DFT results

Crystal & Symmetry & Theory & Result \\
\hline
Ti3Ge & I-4 & r2SCAN & Δa/a_0 in percent at a ΔV/V_0 of 1% 0.33; % change in c per 1% change in cell volume 0.35 \\
wurtzite-derived MgGeN2 & - & r2SCAN & Δa/a_0 in percent at a ΔV/V_0 of 1% 0.34; percent change in lattice parameter b per 1% change in volume 0.31; % change in c per 1% change in cell volume 0.36 \\
PrPdZn & P-62m & r2SCAN & Δa/a_0 in percent at a ΔV/V_0 of 1% 0.38; % change in c per 1% change in cell volume 0.25 \\
ZnInGaO4 & R3m & r2SCAN & Δa/a_0 in percent at a ΔV/V_0 of 1% 0.33; % change in c per 1% change in cell volume 0.34 \\
Ba3ZnSb2O9 & P63/mmc & r2SCAN & Δa/a_0 in percent at a ΔV/V_0 of 1% 0.35; % change in c per 1% change in cell volume 0.31 \\
ZrTe4 & P4/mcc & r²SCAN+rVV10 & Δa/a_0 in percent at a ΔV/V_0 of 1% 0.28; % change in c per 1% change in cell volume 0.43 \\
φ-AgIn2 & - & r2SCAN & Δa/a_0 in percent at a ΔV/V_0 of 1% 0.33; % change in c per 1% change in cell volume 0.34 \\
SrSiTeO6 & P312 & r2SCAN & Δa/a_0 in percent at a ΔV/V_0 of 1% 0.19; % change in c per 1% change in cell volume 0.62 \\
ordered Hf0.875Zr0.125O2 & I-4m2 & r2SCAN & Δa/a_0 in percent at a ΔV/V_0 of 1% 0.24; % change in c per 1% change in cell volume 0.52 \\
Ba2As & I4/mmm & r²SCAN+rVV10 & Δa/a_0 in percent at a ΔV/V_0 of 1% 0.44; % change in c per 1% change in cell volume 0.13 \\
ordered Hf0.5Ti0.5N & I41/amd & r2SCAN & Δa/a_0 in percent at a ΔV/V_0 of 1% 0.33; % change in c per 1% change in cell volume 0.34 \\
Sc4AsTe3 & Cmmm & r2SCAN & Δa/a_0 in percent at a ΔV/V_0 of 1% 0.31; percent change in lattice parameter b per 1% change in volume 0.35; % change in c per 1% change in cell volume 0.34 \\
CuFe2Rh3S8 & R3m & r2SCAN & Δa/a_0 in percent at a ΔV/V_0 of 1% 0.28; % change in c per 1% change in cell volume 0.44 \\
AgHg2AlSe4 & I-42m & r²SCAN+rVV10 & Δa/a_0 in percent at a ΔV/V_0 of 1% 0.27; % change in c per 1% change in cell volume 0.45 \\
chalcopyrite CuBSe2 & - & r2SCAN & Δa/a_0 in percent at a ΔV/V_0 of 1% 0.33; % change in c per 1% change in cell volume 0.34 \\
eskolaite (Cr2O3) & - & r²SCAN+U & Δa/a_0 in percent at a ΔV/V_0 of 1% 0.34; % change in c per 1% change in cell volume 0.33 \\